Ag$_2$GeTeS$_2$ [#44], neutral Ge vacancy, Ge-rich; r²SCAN+rVV10; formation energy: 2.19 eV
Al$_6$Ni$_9$Si$_{10}$ [#160], neutral Ni vacancy, Ni-rich; r2SCAN meta-GGA; formation energy: 1.36 eV
Li4Ag5CuCd4In10S24 [P-4], neutral Cu vacancy, Cu-rich; r²SCAN+rVV10; formation energy: -0.01 eV
Bi$_3$Ba$_8$AsSe$_2$ [#5], neutral Se vacancy, Se-rich; r2SCAN meta-GGA; formation energy: 4.86 eV
V$_4$AlMg$_2$LiO$_8$ [#122], neutral vanadium vacancy, V-rich; r²SCAN+U; formation energy: 0.40 eV
Sc$_7$GaAs$_8$O$_{32}$ [#12], neutral O vacancy, O-rich; r2SCAN meta-GGA; formation energy: 2.27 eV
In$_2$Si$_2$O$_7$ [#12], neutral O vacancy, O-rich; r2SCAN meta-GGA; formation energy: 5.40 eV
Al$_8$HfC$_7$ [#160], neutral Al vacancy, Al-rich; r2SCAN meta-GGA; formation energy: -0.59 eV
Pr5Th3N8 [R-3m], neutral N vacancy, N-rich; r2SCAN meta-GGA; formation energy: 3.91 eV
MnTi3O6 [R-3], neutral O vacancy, O-rich; r2SCAN meta-GGA; formation energy: 5.80 eV
Cs$_{20}$Li$_2$Cu$_8$GeNb$_8$MoTe$_{40}$ [#5], neutral Cu vacancy, Cu-rich; r2SCAN meta-GGA; formation energy: 1.26 eV
HfAuIn [F-43m], neutral In vacancy, In-rich; DFT-LDA; formation energy: 4.04 eV